[ωB97M-V//PBE0-D3(BJ)] gas-phase reaction Cu(hfac)(C2H4) → Cu(hfac) + C2H4, hfac: hexafluoroacetylacetonato (remark: this method missed its lab check): bond dissociation enthalpy at 298 K = 152.7 kJ mol⁻¹, reaction free energy at 298 K and 1 bar = 104 kJ mol⁻¹, reaction free energy at 500 K and 1 bar = 70 kJ mol⁻¹, reaction free energy at 700 K and 1 bar = 37 kJ mol⁻¹
[CCSD(T)//PBE0-D3(BJ)] gas-phase reaction GaCl2(OCH2CF3) → GaCl2 + OCH2CF3 (remark: not checked against measurements): bond dissociation enthalpy at 298 K = 382.5 kJ mol⁻¹
[ωB97M(2)//PBE0-D3(BJ)] gas-phase reaction SnMe3(OtBu) → SnMe2(OtBu) + Me: bond dissociation enthalpy at 298 K = 292.6 kJ mol⁻¹
[CCSD(T)//PBE0-D3(BJ)] gas-phase reaction HfCl3(NiPr2) → HfCl3 + NiPr2 (remark: not checked against measurements): bond dissociation enthalpy at 298 K = 417.7 kJ mol⁻¹
[PBE0-D3(BJ)] gas-phase reaction GeCl4(py) → GeCl4 + pyridine, py: pyridine (remark: not checked against measurements): bond dissociation enthalpy at 298 K = 15.3 kJ mol⁻¹, entropy change of the reaction at 298 K and 1 bar = 151 J/(mol K)
[r²SCAN-D4//PBE0-D3(BJ)] the gas-phase reaction V(NiPr2)4 → V(NiPr2)3 + NiPr2 (remark: not checked against measurements): bond dissociation enthalpy at 298 K = 211.8 kJ mol⁻¹
[ωB97M-V//PBE0-D3(BJ)] gas-phase reaction Ni(guan)2 → Ni(guan) + guan, guan: N,N'-diisopropyl-2-dimethylamidoguanidinato (remark: not checked against measurements; a ground state's spin is unsure): bond dissociation enthalpy at 298 K = 360.0 kJ mol⁻¹, reaction free energy at 298 K and 1 bar = 284 kJ mol⁻¹, reaction free energy at 500 K and 1 bar = 233 kJ mol⁻¹, reaction free energy at 700 K and 1 bar = 183 kJ mol⁻¹
[PBE0-D3(BJ)] gas-phase reaction SiF3 → SiF2 + F: bond dissociation enthalpy at 298 K = 438.4 kJ mol⁻¹, entropy change of the reaction at 298 K and 1 bar = 133 J/(mol K)
[PBE0-D3(BJ)] gas-phase reaction SiHBr3 → SiBr3 + H: bond dissociation enthalpy at 298 K = 347.8 kJ mol⁻¹, entropy change of the reaction at 298 K and 1 bar = 120 J/(mol K)
[PBE0-D3(BJ)] the gas-phase reaction TaCl4(OMe) → TaCl4 + OMe (remark: not checked against measurements): bond dissociation enthalpy at 298 K = 371.1 kJ mol⁻¹, entropy change of the reaction at 298 K and 1 bar = 170 J/(mol K)
[ωB97M(2)//PBE0-D3(BJ)] the gas-phase reaction WO(NMe2)4 → WO(NMe2)3 + NMe2 (remark: not checked against measurements): bond dissociation enthalpy at 298 K = 229.8 kJ mol⁻¹
[r²SCAN-D4//PBE0-D3(BJ)] gas-phase reaction ZnMe(acac) → Zn(acac) + Me, acac: acetylacetonato (remark: the same calculation in ωB97M-V missed its lab check): bond dissociation enthalpy at 298 K = 289.9 kJ mol⁻¹